[DFT (r2SCAN)] PbCu2O4 in P42/mmc: ΔH_f = -0.68 eV/atom
[DFT (r2SCAN)] AlNb3O6 in P-62m: ΔH_f = -2.62 eV/atom
[DFT (r2SCAN)] Hf6CrMn3Ga2N2 in Ima2: ΔH_f = -0.79 eV/atom
[DFT (r2SCAN)] Cr2SeS in P-6m2: ΔH_f = -0.76 eV/atom
[DFT (r2SCAN)] Nb3Mn3BeSiP in P-6: ΔH_f = -0.56 eV/atom
[DFT (r2SCAN)] YTi4N5 in P63/mmc: ΔH_f = -1.80 eV/atom
[r2SCAN+rVV10] Y(OH)2Cl in P21/m: ΔH_f = -2.36 eV/atom
[r2SCAN+U] LaMnRhO4 in P2_1: ΔH_f = -2.28 eV/atom
[r2SCAN+rVV10] Ag2MnSe3S in P2_1: ΔH_f = -0.22 eV/atom
[DFT (r2SCAN)] perovskite strontium cobaltite: ΔH_f = -1.94 eV/atom
[DFT (r2SCAN)] PtGeO3 in Pmma, spin-restricted: ΔH_f = -1.10 eV/atom
[r2SCAN+rVV10] GeMoSe5 in Pc: ΔH_f = -0.39 eV/atom
[r2SCAN+rVV10] GeSb2Se6 in Cm: ΔH_f = -0.22 eV/atom
[DFT (r2SCAN)] WGaSi in P4/nmm: ΔH_f = 0.04 eV/atom
[r2SCAN+rVV10] Rb8Cu3Pd9S16 in P2/m: ΔH_f = -0.79 eV/atom
[DFT (r2SCAN)] CaFe2O4-type NaRu2O4, spin-restricted: ΔH_f = -1.28 eV/atom